Compound; Symmetry; System; Theory; Remark; Result
H2 on Ni/Si-terminated NiSi(111) with 5.2 preadsorbed H atoms/nm²; -; 1.16 nm² surface supercell; optB88-vdW//rev-vdW-DF2; "the same calculation in rev-vdW-DF2 missed its lab check on clean surfaces; the search may have missed a lower arrangement of the layer; it binds differently on the clean surface"; change in adsorption energy relative to the clean surface (positive = weaker binding) 0.06 eV
baddeleyite-type HfO2; -; Ti interstitial (Ti_i), most stable configuration of each charge state; r²SCAN; "the supercell may bias an open shell's anisotropy; not checked against measurements"; "gradient of formation energy against tensile biaxial strain, (001) plane, charge +3, p-type limit (EF at VBM) -122 meV/%; rate of change of formation energy with axial tensile strain, stress applied along [100] only, charge +3, electron chemical potential at the valence band maximum 55 meV/%"
sodium adatom on a free-standing trigonal-prismatic (2H) WSe2 monolayer; -; -; HSE06; "depends on the cell's size; such values missed their lab check"; "charge-state transition level (1+/0) referenced to the VBM 1.60 eV; charge-state transition level (1+/0) under the CBM 0.47 eV; ε(+1/0) vs. vacuum -3.87 eV; charge-state transition level (0/1-) referenced to the VBM 2.32 eV; charge-state transition level (0/1-) under the CBM -0.25 eV; ε(0/-1) vs. vacuum -3.15 eV"
gas-phase dissociative ionization e⁻ + MoCl3(NEt2) → MoCl3 + NEt2⁺ (rearranged) + 2 e⁻; -; -; PBE0-D3(BJ)//ωB97X-D3(BJ); not checked against measurements; thermodynamic energy threshold E_thr at 0 K 8.02 eV
gaseous TiCl(NH2); -; name: amidochlorotitanium; PBE0-D3(BJ)//ωB97X-D3(BJ); the singlet is spin-contaminated, so the true gap is probably about twice this; E(singlet) − E(triplet) 0.40 eV
gaseous Au(NH3); -; name: amminegold; ωB97X-D3(BJ); -; "E_ZPE 1.014 eV; lowest normal-mode frequency (harmonic) 240 cm-1; maximum harmonic wavenumber ν̃_max 3640 cm-1"
two-atom system of uncharged Se and Sb in free space; -; collision: head-on, energy: CM frame, electronic state: lowest found; scalar-relativistic CCSD(T); not checked against measurements; "minimum internuclear distance at a collision energy of 1 eV 1.886 Å; minimum internuclear distance at a collision energy of 3 eV 1.815 Å; minimum internuclear distance at a collision energy of 10 eV 1.659 Å; minimum internuclear distance at a collision energy of 30 eV 1.444 Å; minimum internuclear distance at a collision energy of 100 eV 1.160 Å; minimum internuclear distance at a collision energy of 300 eV 0.914 Å"
aqueous-phase Si–C scission by HF in the Si(CH2SiH3)2(OH)-CH2SiH3 cluster model of SiC or SiCO; -; reactants plus 3 explicit H2O, etchant conc. 1 M, dissociative mechanism; r2SCAN-D4/SMD//B3LYP-D4; "this method missed its lab check; the change with temperature is unreliable"; log10 k (Eyring, per bond, k in s⁻¹, 80 °C, 1 M etchant) -8.5
non-crystalline InGaZnO4 formed by cooling at 270 kelvin per picosecond; -; O atom (bonded to 1 In, 1 Ga and 2 Zn at 1.84 to 2.18 Å), melt-quench model no. 4, without defects; HSE06 on r2SCAN geometries; "such values missed their lab check; a learned potential made the glass; the sign means little, as η is near 1"; ¹⁷O quadrupolar coupling constant C_Q 2.68 MHz
a shorted capacitor of wurtzite Al0.67Sc0.33N (0001) between Mo(110) electrodes; -; 8 cation planes thick, ordered alloy with zigzag chains of the rarer cation, bcc Mo strained to fit the film, abrupt single-domain model, with 2/3 N added for each outermost cation at its top interface, polarized away from the top interface, planes counted from the interface that the polarization points away from; r2SCAN+rVV10; "not checked against measurements; an electrode reconstructed"; "layer-averaged cation Bader charge (cation layer 1) 2.21 e; layer-averaged cation Bader charge (cation layer 2) 2.23 e; layer-averaged cation Bader charge (cation layer 3) 2.22 e; layer-averaged cation Bader charge (cation layer 4) 2.22 e; layer-averaged cation Bader charge (cation layer 5) 2.23 e; layer-averaged cation Bader charge (cation layer 6) 2.23 e"
gaseous Cd(OMe)2; -; -; PBE0-D3(BJ); -; "distance from the central Cd to the ligand O atom 1.958 Å; IAO partial charge of the central Cd atom 1.36 e; atoms-in-molecules (AIM) charge of the central Cd atom 1.18 e"
gas-phase reaction Al(acac)I2 → Al(acac)I + I; -; acac: acetylacetonate; ωB97M(2)//PBE0-D3(BJ); not checked against measurements; reaction enthalpy ΔrH at T = 298 K 367.0 kJ/mol
methyl-terminated amorphous SiO2 with residual OH (2.8 Si-CH3 and 1.4 OH per nm²), a model of SiOCH; -; reaction Co(CO)3(NO) → Co(CO)2(NO)* + CO, 1.45 nm² surface unit cell; r2SCAN+rVV10; "one patch of a glass that a learned potential made; the slab may have a lower form"; d(Co–O) of the new bond in the product 2.12 Å
CH3OH adsorbed on a (0001) ruthenium surface already carrying 1.3 ethylcyclopentadienyl ligands per square nanometer; -; 1.59 nm² surface supercell; r2SCAN+rVV10//rev-vdW-DF2; "the same calculation in rev-vdW-DF2 missed its lab check on clean surfaces; the clean surface's cell may differ in width"; change in adsorption energy relative to the clean surface (positive = weaker binding) 0.12 eV
Zn(hfac) adsorbed on Cu(111); -; hfac: hexafluoroacetylacetonate; RPBE//rev-vdW-DF2; the same calculation in rev-vdW-DF2 missed its lab check; ΔE_form, energy zero set by solid Zn and H2O, CH4, HF and H2 gases 10.54 eV
clean Si(001)-(2×1) surface; -; reaction NH3(g) → NH2* + H* (dissociative adsorption) at neighbouring atoms of two dimers in one row (bare Ge and bare Ge), surface cell area 2.36 nm²; r2SCAN+rVV10; a state with two lone dangling bonds may have a lower, spin-polarized form; zero-point vibrational contribution to the energy of reaction, with the separated reactants as the zero of energy and the product as the final state -0.02 eV
a-In–Ga–Zn–O with cation ratio In:Ga:Zn = 1:1:2; -; "Zn atom (neighbours O at 1.91, 1.95, 2.00 and 2.05 Å; nearest metal Zn at 3.00 Å), melt-quench model no. 5, without defects"; HSE06 ΔSCF on r2SCAN geometries; "not checked against measurements; a learned potential made the glass"; Zn 2p XPS binding energy shift vs. the mean over Zn atoms in the defect-free film -0.20 eV
bare Cu(111) against SiOCH (modelled by methylated amorphous SiO2 with 2.8 Si-CH3 and 1.4 OH per nm²); -; "initial uptake of bis(ethylcyclopentadienyl)ruthenium after the inhibitor hexamethyldisilazane (100 Pa; a layer with a one-molecule gap in each cell wherever it stays, which leaves SiOCH with none), under 10 Pa of precursor"; transition-state theory on r2SCAN+rVV10 (no better than guessing on published processes); "this method missed its lab check on sticking probabilities; first steps on ideal surfaces, not a film's selectivity; one patch of a glass that a learned potential made; the limits are for a further step that takes 1 s or no time; the slab may have a lower form; this approach missed its lab check on selectivity; uptake on Cu(111) may be too high; uptake on SiOCH may be too high"; "lower estimate of log10 of the relative uptake rate, Cu(111) vs. SiOCH, at T = 150 °C 16.4; upper limit of log10 of the uptake rate on Cu(111) over that on SiOCH at 150 °C 22.8"
ZrIr; Cmcm; -; PBEsol + Boltzmann transport; the same calculation in r2SCAN missed its lab check; "electron-phonon resistivity at 295 K along [100] 7.94 μΩ cm; phonon-limited electrical resistivity along b at 295 K 40.0 μΩ cm; phonon-limited electrical resistivity along c at 295 K 15.0 μΩ cm; phonon-limited electrical resistivity at 295 K, averaged over directions 13.8 μΩ cm"
Cl in place of one Ir atom 2.3 Å below the Al/Ir-terminated IrAl(110) surface; -; Cl relaxes off the site; RPBE on rescaled rev-vdW-DF2 geometries; "the same calculation in rev-vdW-DF2 missed its lab check on pure metals; metastable, as the impurity lies over 1 eV lower away from the site"; "energy to replace one iridium atom with chlorine, referred to gaseous HCl less half a molecule of H2 and to solid iridium 4.74 eV; E_seg (vs. equivalent site 4.4 Å deep, negative when this site is preferred) -1.01 eV"
the reaction Rh(EtCp)(chd)* → Rh(cyclo[C(CHCH3)CHCHCHCH])(chd)* + H* on Rh(211); -; chd: 1,3-cyclohexadiene; RPBE//rev-vdW-DF2; -; "Ea from the adsorbed reactant 0.87 eV; transition-state energy relative to the gas-phase reactant 0.43 eV"
α-Al2O3; R-3c, #167; Be replacing Al (Be_Al), 1×10²⁰ cm⁻³ defects in the -1 charge state, Be displaced from the lattice site on relaxation, without phonon–carrier scattering; HSE06 (partly with r2SCAN force constants) + T-matrix and Boltzmann transport; the same calculation in r2SCAN missed its lab check on dopants that give free carriers; "avg. phonon-defect scattering rate (ΔM only, f = 2 THz) 0.031 ns⁻¹; avg. phonon-defect scattering rate (ΔM only, f = 3 THz) 0.16 ns⁻¹; avg. phonon-defect scattering rate (ΔM only, f = 4 THz) 0.51 ns⁻¹; avg. phonon-defect scattering rate (ΔM only, f = 6 THz) 2.9 ns⁻¹; avg. phonon-defect scattering rate (ΔM only, f = 8 THz) 13 ns⁻¹; avg. phonon-defect scattering rate (ΔM only, f = 12 THz) 21 ns⁻¹"
polar Pca2₁ phase of HfO2 with 12.5 cat.% La and 12.5 cat.% Nb; -; σ = 0, single SQS configuration, Hf24La4Nb4O64; r2SCAN+rVV10; -; "effective coordination number of oxygen 3.1; average first-shell bond length of O 2.127 Å"
two-atom system of uncharged Ti and Mo in free space; -; most stable electronic state found, E = 0 for the dissociated atoms; scalar-relativistic LDA; not checked against measurements; "pair potential V(r) at r = 1.2 Å 30.22 eV; pair potential V(r) at r = 1.3 Å 14.66 eV; pair potential V(r) at r = 1.4 Å 5.261 eV; pair potential V(r) at r = 1.5 Å -0.092 eV; pair potential V(r) at r = 1.6 Å -2.891 eV; pair potential V(r) at r = 1.8 Å -4.885 eV"
cubic SiC; F-43m, #216; perfect screw dislocation, Burgers vector 1/2⟨110⟩, line along ⟨110⟩, core structure: glide set, reconstructed with a double period, dipole array with cores 15 Å apart; dielectric-dependent r2SCAN hybrid on r2SCAN geometries; the same calculation in HSE06 missed its lab check; "highest occupied level relative to the bulk VBM (bulk band gap 2.6 eV) 0.28 eV; lowest unoccupied level relative to the bulk VBM (bulk band gap 2.6 eV) 2.60 eV"
the gas-phase dissociative ionization e⁻ + OsF2 → OsF⁺ + F + 2 e⁻; -; -; CCSD(T)//ωB97X-D3(BJ); not checked against measurements; thermodynamic energy threshold E_thr at 0 K 14.08 eV
a-TiO2 with an OH site density of 4.1 sites/nm²; -; reaction O-H* + Ru(EtCp)2 → O-Ru(EtCp)* + EtCpH (Ru(EtCp)2 = bis(ethylcyclopentadienyl)ruthenium), 1.46 nm² periodic slab, gas held at 10 Pa; transition-state theory on HSE06-D3(BJ)//r2SCAN+rVV10; "r2SCAN+rVV10 missed its lab check on sticking probabilities; one patch of a glass that a learned potential made"; "log10(net TOF / s⁻¹) at 150 °C, without competing reactions -13.8; log10(net TOF / s⁻¹) at 250 °C, without competing reactions -8.4; log10(net TOF / s⁻¹) at 350 °C, without competing reactions -6.3; log10(net TOF / s⁻¹) at 450 °C, without competing reactions -5.1"
dissociation of BH2N(C(CH3)(NCH3))(CH3)* into Me-amd* and BH2* on Ni(111); -; Me-amd: N,N'-dimethylacetamidinate; r2SCAN+rVV10//rev-vdW-DF2; the same calculation in rev-vdW-DF2 missed its lab check; "Ea from the adsorbed reactant 0.93 eV; transition-state energy relative to the gas-phase reactant -1.92 eV"
hydrogen-covered silicon (001)-2×1 surface containing rebonded SB steps; -; "reaction SnCl4(g) + H* → SnCl3* + HCl(g) (exchange with a surface group; the two bonds swap partners) at a surface Si atom that is rebonded to a step, surface cell area 4.73 nm²"; r2SCAN+rVV10; -; d(Sn-Si) of the new bond, product 2.58 Å
a-In–Ga–Zn–O with cation ratio In:Ga:Zn = 1:1:4; -; "Zn atom (bonded to 4 O; to 5 O without the defect; 2.56 Å from the defect) at an O vacancy holding one H (charge -1; as H on metal; the missing O was bonded to 1 Ga and 3 Zn; nearest metals Ga at 1.7 Å, Zn at 2.0 Å, Zn at 2.5 Å, Zn at 2.6 Å and Zn at 3.3 Å)"; r²SCAN; "such values missed their lab check; a learned potential made the glass; it may ionize in a larger cell; metals trap two of the electrons, and in HSE06 such forms are almost never as stable as charge +1; includes a lasting rearrangement of the glass"; "C_Q (e²qQ/h) of ⁶⁷Zn 27.8 MHz; ηQ 0.66"
polar orthorhombic (Pca21) ZrO2 with Mg on 3.12% of the cation sites and compensating vacancies on 1.56% of the O sites; -; clamped to the polar phase's (001) plane at +3% biaxial strain, in its own lowest orientation, one quasi-random Zr31MgO63 cell; r2SCAN+rVV10; not checked against measurements; "smallest of the three pseudocubic lattice parameters 4.972 Å; bpc (apc ≤ bpc ≤ cpc) 5.210 Å; largest pseudocubic lattice parameter 5.419 Å"
bare W(110); -; "MoCl5 adsorbed on a full inhibitor layer of dichlorodimethylsilane (bound by SiMe2Cl2 → SiC2H6* + 2 Cl*; 2.0 per nm²), 1.48 nm² cell"; r2SCAN+rVV10; "not checked against measurements; the inhibitors move aside, over an unknown barrier"; molecular ΔE_ads (negative for binding) -2.79 eV